| Crystal | System | Method | Remark | Surface reaction barrier starting from the adsorbed state [eV] | Apparent barrier (transition state vs. separated reactants) [eV] |
|---|---|---|---|---|---|
| amorphous SiO2 with 4.1×10¹⁴ OH/cm² | reaction O-H* + RuCpEt(CO)2 → O-Ru(C5H5)(CO)2* + C2H6 (RuCpEt(CO)2 = dicarbonyl(cyclopentadienyl)(ethyl)ruthenium), A = 1.45 nm² per cell | rev-vdW-DF2//r2SCAN+rVV10 | r2SCAN+rVV10 missed its lab check on barriers; an approximate top, which may be no true saddle; one patch of a glass that a learned potential made; the slab has a lower form | 1.11 | 0.14 |